Simulation summary

crystal & space group & system & functional & remark & result & measured \\
\hline
Ca2CuZn4Si3 & C222 & - & DFT (r2SCAN) & - & electronic DOS in a window of about ±0.4 eV centered on the Fermi energy 0.255 states/eV per atom & - \\
Al3As5B2 & I-4m2, No. 119 & germanium at the boron position, 1-in-10 replacement & r2SCAN+SOC & doubtful: it includes the strain energy of another functional's geometry & substitutional energy 0.09 eV & - \\
MnC6N6H8O2 & C2/m, No. 12 & neutral oxygen vacancy defect, 46-atom supercell & r2SCAN+rVV10 & - & maximum host-atom displacement 0.816 angstrom & - \\
nickel platinum fluoride Ni2PtF8 & - & thin film exposing the (001) face, with a thickness of about 8 Å, orientation given in the ordered crystal's own axes & DFT (PBEsol) & not the ground state & largest on-site spin moment 1.623 μB & - \\
Y-Rh-Au compound Y4Rh3Au & P4/mmm, No. 123 & neutral yttrium vacancy defect (14-fold site), 32-atom supercell, referenced to the pure elements & DFT (PBEsol) & - & ΔE_f 3.15 eV & - \\
As2BaP & C2/m, No. 12 & (001) face, thickness t = 13.5 Å & DFT (PBEsol) & - & surface energy γ 0.72 J/m² & - \\
titanium tantalum niobium oxide Ti2TaNbO8 & Immm, No. 71 & - & hybrid DFT (HSE06) & - & calculated band gap 0.00 eV & - \\
AsGa5P4 & I-4m2, No. 119 & - & DFT (PBEsol) & - & heat of formation -0.38 eV/atom & - \\
Cs2HfBrI5 & I4mm & - & DFT (PBEsol) & - & a 8.129 angstrom; c-axis length 11.31 angstrom & - \\
Br4Cl2Cs2Po & I4/mmm, No. 139 & bismuth at the polonium position, 1-in-4 replacement & N12 & - & total spin moment m_s of the cell 1.004 μB; largest on-site spin moment 0.127 μB & - \\
Y-Rh-Sn compound Y3Rh2Sn & P4/mmm, No. 123 & (110) face, thickness t = 9.5 Å & HISS & doubtful: it includes the strain energy of another functional's geometry & surface energy γ 1.17 J/m² & - \\
zincblende boron phosphide & F-43m, No. 216 & - & DFT (r2SCAN) & - & a 4.532 angstrom; calculated density 2.982 g/cc; mean nearest-neighbor separation 1.962 angstrom; minimum atomic pair distance r_min 1.962 angstrom & a = 4.537 Å (zinc blende), density = 2.9 g/cm³ (cubic, 298 K) \\
GeN4SnZn2 & Pmn21, No. 31 & - & AM05 & doubtful: it includes the strain energy of another functional's geometry & heat of formation -0.22 eV/atom & - \\
SmAuBi2 & P4/nmm & (100) surface, 4.6 Å film & DFT (PBEsol) & - & net spin moment 1.43 Bohr magnetons per atom & - \\
Co-Pd-Pt compound CoPdPt7 & Fmm2, No. 42 & - & EAM (force field) & - & volume 14.5 A^3/atom & - \\
Pt-Cu compound Pt7Cu4 & P-1, No. 2 & (010) face, thickness t = 4.6 Å & DFT (r2SCAN) & - & mean nearest-neighbor separation 2.542 angstrom; film thickness (nucleus to nucleus) 3.611 angstrom; minimum atomic pair distance r_min 2.494 angstrom & - \\